Simulation summary

r2SCAN meta-GGA predicts that tetragonal Ti₂VPtC [#123] has a L* value of 77, a CIELAB red-green coordinate a* of 1, a colour coordinate b* of 2 and a C* value in CIELAB color space of 2.